YMn6Co6 [Immm]
functional: r²SCAN
smallest cobalt–cobalt separation d_min: 2.38 angstrom
nearest-neighbour Mn–Co distance: 2.50 angstrom
smallest manganese–manganese separation d_min: 2.55 angstrom
nearest-neighbour Y–Mn distance: 2.95 angstrom

K₂WBr₂Cl₄ [I4/m]
functional: r2SCAN+U+rVV10
nearest-neighbour W–Cl distance: 2.38 angstrom
nearest-neighbour W–Br distance: 2.60 angstrom
nearest-neighbour K–Cl distance: 3.27 angstrom

In₂P₂O₇ [P2₁/c]
functional: r²SCAN
nearest-neighbour P–O distance: 1.49 angstrom
nearest-neighbour In–O distance: 2.11 angstrom

C₅H₁₂N₂O₃ [P2/c]
functional: r2SCAN+rVV10
nearest-neighbour H–N distance: 1.01 angstrom
nearest-neighbour C–H distance: 1.09 angstrom
nearest-neighbour C–O distance: 1.25 angstrom

FrRuF₆ [R-3m]
functional: r²SCAN
nearest-neighbour Ru–F distance: 1.87 angstrom
nearest-neighbour Fr–F distance: 3.18 angstrom

La₂Pd₅Pt₅ [Pmmm]
functional: r²SCAN
smallest platinum–platinum separation d_min: 2.67 angstrom
nearest-neighbour Pd–Pt distance: 2.69 angstrom
nearest-neighbour La–Pd distance: 3.08 angstrom

Fe₂RuGe [F-43m]
functional: r²SCAN
smallest iron–iron separation d_min: 2.54 angstrom
nearest-neighbour Fe–Ge distance: 2.54 angstrom
nearest-neighbour Fe–Ru distance: 2.54 angstrom

Rb₄La₃PaTe₈ [R-3m]
functional: r2SCAN+rVV10
nearest-neighbour Pa–Te distance: 3.18 angstrom
nearest-neighbour La–Te distance: 3.24 angstrom
nearest-neighbour Rb–Te distance: 3.63 angstrom

Ba₂YF₇ [C2/c]
functional: r²SCAN
nearest-neighbour Y–F distance: 2.26 angstrom
nearest-neighbour Ba–F distance: 2.58 angstrom

NiRh2Pd [P4/mmm]
functional: r²SCAN
nearest-neighbour Ni–Rh distance: 2.58 angstrom
smallest palladium–palladium separation d_min: 2.67 angstrom

C26H34Ag2N10O6 [P-1]
functional: r2SCAN+rVV10
nearest-neighbour O–H distance: 0.98 angstrom
nearest-neighbour N–H distance: 1.01 angstrom
nearest-neighbour C–H distance: 1.08 angstrom
nearest-neighbour C–O distance: 1.25 angstrom
nearest-neighbour C–N distance: 1.33 angstrom
smallest carbon–carbon separation d_min: 1.39 angstrom

CaCu₂Au₁₀ [Fmmm]
functional: r²SCAN
nearest-neighbour Cu–Au distance: 2.63 angstrom
smallest gold–gold separation d_min: 2.70 angstrom
nearest-neighbour Ca–Au distance: 3.17 angstrom

Mg2Pt2Sn [Immm]
functional: r²SCAN
smallest platinum–platinum separation d_min: 2.62 angstrom
nearest-neighbour Pt–Sn distance: 2.64 angstrom
nearest-neighbour Mg–Pt distance: 2.79 angstrom

Rb₂NbCl₆ [I4/mmm]
functional: r2SCAN+rVV10
nearest-neighbour Nb–Cl distance: 2.38 angstrom
nearest-neighbour Rb–Cl distance: 3.49 angstrom

Ba₄N₁₂Te [R-3]
functional: r²SCAN
smallest nitrogen–nitrogen separation d_min: 1.15 angstrom
nearest-neighbour Ba–N distance: 2.75 angstrom
nearest-neighbour Ba–Te distance: 3.66 angstrom

ZrNb₃Mn₈ [Cm]
functional: r²SCAN
smallest manganese–manganese separation d_min: 2.46 angstrom
nearest-neighbour Nb–Mn distance: 2.81 angstrom
nearest-neighbour Zr–Mn distance: 2.94 angstrom

Sr₆Mg₂₃ [Fm-3m]
functional: r²SCAN
smallest magnesium–magnesium separation d_min: 3.05 angstrom
nearest-neighbour Sr–Mg distance: 3.61 angstrom

C₂₆H₂₈O₂S₄ [P-1]
functional: r2SCAN+rVV10
nearest-neighbour C–H distance: 1.08 angstrom
nearest-neighbour C–O distance: 1.21 angstrom
smallest carbon–carbon separation d_min: 1.38 angstrom
nearest-neighbour C–S distance: 1.72 angstrom

CaAg₆Ga₂ [P4/mmm]
functional: r²SCAN
smallest gallium–gallium separation d_min: 2.48 angstrom
nearest-neighbour Ag–Ga distance: 2.61 angstrom
smallest silver–silver separation d_min: 2.90 angstrom
nearest-neighbour Ca–Ga distance: 3.25 angstrom

Ti₄Mo₂Ge₃C₃ [C2/c]
functional: r²SCAN
nearest-neighbour Mo–C distance: 2.08 angstrom
nearest-neighbour Ti–C distance: 2.10 angstrom
nearest-neighbour Mo–Ge distance: 2.69 angstrom

C₅H₅BBrF₄N [C2/c]
functional: r2SCAN+rVV10
nearest-neighbour H–N distance: 1.02 angstrom
nearest-neighbour C–H distance: 1.08 angstrom
smallest carbon–carbon separation d_min: 1.38 angstrom
nearest-neighbour B–F distance: 1.40 angstrom
nearest-neighbour C–Br distance: 1.88 angstrom

C₉H₁₄CdKN₃O₁₀ [P-1]
functional: r2SCAN+rVV10
nearest-neighbour O–H distance: 0.97 angstrom
nearest-neighbour C–H distance: 1.09 angstrom
nearest-neighbour C–O distance: 1.22 angstrom
nearest-neighbour C–N distance: 1.35 angstrom
nearest-neighbour Cd–N distance: 2.23 angstrom
nearest-neighbour K–O distance: 2.60 angstrom

monoclinic Rb₂KInF₆
functional: r²SCAN
nearest-neighbour In–F distance: 2.08 angstrom
nearest-neighbour K–F distance: 2.56 angstrom
nearest-neighbour Rb–F distance: 2.82 angstrom

Y₄GaGeTe₂ [P2/m]
functional: r2SCAN+rVV10
nearest-neighbour Y–Ge distance: 2.90 angstrom
nearest-neighbour Y–Ga distance: 2.92 angstrom
nearest-neighbour Y–Te distance: 3.10 angstrom

ZrMn₃Pd₁₂ [P4/mmm]
functional: r²SCAN
nearest-neighbour Mn–Pd distance: 2.74 angstrom
smallest palladium–palladium separation d_min: 2.75 angstrom
nearest-neighbour Zr–Pd distance: 2.78 angstrom

NiCo₂IrSe₈ [P2/m]
functional: r²SCAN
nearest-neighbour Co–Se distance: 2.44 angstrom
smallest selenium–selenium separation d_min: 2.45 angstrom
nearest-neighbour Ir–Se distance: 2.49 angstrom
nearest-neighbour Ni–Se distance: 2.49 angstrom

Ni₆InAs [P4/mmm]
functional: r²SCAN
nearest-neighbour Ni–As distance: 2.48 angstrom
smallest nickel–nickel separation d_min: 2.48 angstrom
nearest-neighbour Ni–In distance: 2.56 angstrom

C₂H₄N₅NaO₆ [C2/c]
functional: r2SCAN+rVV10
nearest-neighbour O–H distance: 0.97 angstrom
nearest-neighbour O–N distance: 1.22 angstrom
nearest-neighbour C–N distance: 1.33 angstrom
nearest-neighbour Na–O distance: 2.32 angstrom

NaBa₂PuO₆ [Fm-3m]
functional: r²SCAN
nearest-neighbour Pu–O distance: 1.99 angstrom
nearest-neighbour Na–O distance: 2.27 angstrom
nearest-neighbour Ba–O distance: 3.02 angstrom

SrSnI₄ [C2/m]
functional: r2SCAN+rVV10
nearest-neighbour Sn–I distance: 3.18 angstrom
nearest-neighbour Sr–I distance: 3.26 angstrom

RbCuThSe₃ [Cmcm]
functional: r2SCAN+rVV10
nearest-neighbour Cu–Se distance: 2.45 angstrom
nearest-neighbour Th–Se distance: 2.89 angstrom
nearest-neighbour Rb–Se distance: 3.41 angstrom

RbKNaBP2 [C2/m]
functional: r2SCAN+rVV10
nearest-neighbour B–P distance: 1.77 angstrom
nearest-neighbour Na–P distance: 2.88 angstrom
nearest-neighbour K–B distance: 3.15 angstrom
nearest-neighbour Rb–B distance: 3.32 angstrom